With OFR2, we obtain for YC12 (space group #225) a D(E) averaged from about 0.4 eV below to about 0.4 eV above EF of 0.305 states/eV per atom.
Calculations on Al3Cu5Ni4 (space group #156) with HSE03 yield a D(E) averaged from about 0.4 eV below to about 0.4 eV above EF of 0.333 states/eV per atom.
With TASK, we obtain for Pb4GeSi7 (space group #156) (under 8 GPa) a D(E) averaged from about 0.4 eV below to about 0.4 eV above EF of 0.212 states/eV per atom.
With AM05, we obtain for gamma-Ti3O5 (-3.6% axial strain in the [100] direction) a D(E) averaged from about 0.4 eV below to about 0.4 eV above EF of 0.678 states/eV per atom.
Calculations on Ni3P (space group #82) (+2.4% axial strain in the [001] direction) with AM05 yield a D(E) averaged from about 0.4 eV below to about 0.4 eV above EF of 0.647 states/eV per atom.
With DFT (PBEsol), we obtain for Zr2SeS (space group #15) a D(E) averaged from about 0.4 eV below to about 0.4 eV above EF of 0.617 states/eV per atom.
Calculations on Sn2AuCuCa (space group #2) with r2SCAN meta-GGA yield a D(E) averaged from about 0.4 eV below to about 0.4 eV above EF of 0.370 states/eV per atom and a relative energy vs. P2/c ordering of -1.729 meV per atom.
Calculations on SnRh10Ge5 (space group #6) (biaxially strained by -3% in the (001) plane) with HSE06 hybrid DFT yield a D(E) averaged from about 0.4 eV below to about 0.4 eV above EF of 0.387 states/eV per atom.
With TM, we obtain for VTiSnN4 (space group #36) a D(E) averaged from about 0.4 eV below to about 0.4 eV above EF of 0.310 states/eV per atom.
With HSE06 hybrid DFT, we obtain for Y2BaSe3 (space group #164) (atomic ordering with C2/m symmetry) a D(E) averaged from about 0.4 eV below to about 0.4 eV above EF of 0.372 states/eV per atom.
With r²SCAN+rVV10, we obtain for PdAuAl2 (space group C2/m) a D(E) averaged from about 0.4 eV below to about 0.4 eV above EF of 0.309 states/eV per atom.
Calculations on MgTaRuCu (space group P4222) with DFT (PBEsol) yield a D(E) averaged from about 0.4 eV below to about 0.4 eV above EF of 0.593 states/eV per atom and a relative energy vs. F-43m ordering of -50.68 meV per atom.
Calculations on Pb4Mn (space group #69) (biaxially strained by -1% in the (001) plane) with r2SCAN meta-GGA (remark: not the ground state; doubtful: the average over energy may be far from the value at the Fermi level itself, and can even change the other way) yield a D(E) averaged from about 0.4 eV below to about 0.4 eV above EF of 0.574 states/eV per atom.
Calculations on Cu3Te6BrCl2 (space group P1) with DFT-LDA yield a D(E) averaged from about 0.4 eV below to about 0.4 eV above EF of 0.285 states/eV per atom.
Calculations on Ag2ScO4 (space group #88) ((001) in-plane biaxial strain of +2%, no out-of-plane cell relaxation) with r2SCAN meta-GGA (remark: doubtful: the average over energy may be far from the value at the Fermi level itself, and can even change the other way) yield a D(E) averaged from about 0.4 eV below to about 0.4 eV above EF of 0.517 states/eV per atom.
Calculations on MnCu2Zn (space group P4/mmm) (-1% biaxial strain in the (001) plane) with HSE06 hybrid DFT yield a D(E) averaged from about 0.4 eV below to about 0.4 eV above EF of 0.280 states/eV per atom and a largest atomic spin magnetic moment of 4.166 μB.